Computed values

silylated SiO2 (α-cristobalite, (101) face) with 2.4 –OSi(CH₃)₃ and 2.4 residual OH per nm², Ta atom (bonded to 5 F, and to O of the surface) of intact adsorbed TaF5, adsorbate coverage of 0.61 per nm²; PBEsol ΔSCF on r2SCAN+rVV10 geometries (remark: not checked against measurements; one of several forms of this termination; less sure, as electrons probably drifted into a level that the hole pulls down; less sure for a transition metal in a compound); XPS chemical shift of Ta 4f7/2 vs. Ta bonded to 5 F in TaF5(g) -2.29 eV
Al on Ga's site with added F near the interface of amorphous HfO2 on amorphous InGaZnO4, 2.9 Å into the amorphous InGaZnO4 from interface 1; hybrid DFT (HSE06) (remark: one site in one model; involves a charge at which the stack's own anions bond to each other; its depth differs with its charge; this method missed its lab check); (+1/-1) charge transition level above the VBM of amorphous InGaZnO4 1.37 eV
rutile TiO2 (#136), H-Mg pair (H(i)–Mg(Ti)), charge -1, atom: O with 2 Ti at 1.85 to 1.89 Å and 1 Mg at 2.05 Å, 2.1 Å from the defect; r2SCAN ΔSCF (remark: such values missed their lab check); EB(O 1s) − EB(O 1s, perfect crystal) -0.20 eV; initial-state O 1s binding-energy shift with respect to the pristine crystal -0.32 eV; ΔEB(O 1s) due to final-state effects (vs. the pristine host) 0.12 eV
m-HfO2, Si-Nb pair (Si(Hf)–Nb(Hf)), charge -1, spin 1, about C1 symmetry, nucleus: O with 3 Hf at 2.11 to 2.24 Å and 1 Nb at 2.22 Å, 2.22 Å from the atom with the most spin; PBEsol on HSE06 geometries; isotropic ¹⁷O hyperfine constant A_iso 1.36 MHz; anisotropic ¹⁷O hyperfine coupling constant b (A∥ = a + 2b) 1.83 MHz; eQV_zz/h at the ¹⁷O nucleus -0.91 MHz; spin density integrated over the atom's Voronoi cell 0.073 electrons
Re (P63/mmc), cleavage on the (10-11) plane, cut between atomic planes 1.75 Å apart; DFT (r2SCAN) (remark: in r2SCAN the structure is unstable, or nearly so, even before it's strained); traction at a rigid opening displacement of 1.05 Å 38.3 GPa; traction at a rigid opening displacement of 1.4 Å 27.8 GPa; traction at a rigid opening displacement of 1.9 Å 15.3 GPa; traction at a rigid opening displacement of 2.6 Å 5.64 GPa; traction at a rigid opening displacement of 3.6 Å 1.28 GPa
amorphous Ga2O3, H atom (of a hydroxyl; nearest O at 0.978 and 1.91 Å; its O has Ga at 1.88 Å (which has 4 O), Ga at 1.96 Å (6 O)) at interstitial H (charge +1; as a hydroxyl; nearest metals Ga at 2.4 Å, Ga at 2.5 Å, Ga at 2.5 Å, Ga at 2.6 Å and Ga at 3.0 Å); LAK on r2SCAN geometries (remark: such values missed their lab check, which had only other elements; a learned potential made the glass); nuclear quadrupole coupling constant C_Q of ²H 0.246 MHz; electric field gradient asymmetry parameter 0.07
Si2 V1 (#180), free-standing (0001) nanofilm (thickness 0.21 nm), 1 monolayer, 300 K, transport along [10-10]; RPBE on rescaled r2SCAN geometries (remark: not checked against measurements); ratio of electrical conductivity to that of the bulk for a common constant relaxation time 11.2
bare α-Al2O3(0001), reaction WCl5 → WCl4* + Cl* (dissociative adsorption), slab area 1.37 nm² per cell; rev-vdW-DF2//r2SCAN+rVV10 (remark: r2SCAN+rVV10 missed its lab check on barriers); reaction barrier with respect to the adsorbed initial state 0.24 eV; ΔE‡ relative to separated reactants -2.74 eV; ΔE‡_rev 0.37 eV
WSi2 (I4/mmm), F migration by the interstitial mechanism, at the highest saddle for diffusion in three dimensions, F next to 2 Si and 2 W; DFT (r2SCAN); q_Bader(F) -0.99 e; volume of the F atom's Bader basin 7.9 Å^3
bond cleavage in CoCl2* yielding CoCl* and Cl* on the Al/Co-terminated (110) facet of CoAl decorated with Co adatoms at 17.6 nm⁻², cell cross-section 0.91 nm^2; rev-vdW-DF2 (remark: this method missed its lab check on clean surfaces' barriers; the barrier may be too high, as the path starts above the reactants' lowest state; the clean surface's value is doubtful); transition-state energy relative to that on the clean surface, both referenced to the gas phase -0.60 eV
single Ni adatom at a close-packed step of Ta(110); transition-state theory on r2SCAN+rVV10 with PBEsol's prefactor (remark: this method missed its lab check on barriers; the slab's magnetism may be an artefact); single-path hop rate of a step-attached adatom along the step foot at 25 °C 6400 s⁻¹; single-path hop rate of a step-attached adatom along the step foot at 100 °C 350000 s⁻¹; single-path hop rate of a step-attached adatom along the step foot at 250 °C 3.4e+07 s⁻¹; single-path hop rate of a step-attached adatom along the step foot at 400 °C 4.2e+08 s⁻¹
amorphous In-Ga oxide (In:Ga = 1:2), O atom (bonded to 3 In and 1 Ga; 3.45 Å from the defect) at interstitial H (charge -1; as a hydroxyl; nearest metals In at 2.5 Å, In at 2.5 Å, In at 2.5 Å, Ga at 2.9 Å and Ga at 3.1 Å); DFT (r2SCAN) (remark: such values missed their lab check; a learned potential made the glass; metals trap two of the electrons, and in HSE06 such forms are almost never as stable as charge +1; includes a lasting rearrangement of the glass; the sign means little, as η is near 1); ¹⁷O quadrupole coupling C_Q (eQV_zz/h) -2.50 MHz; electric field gradient asymmetry parameter 0.97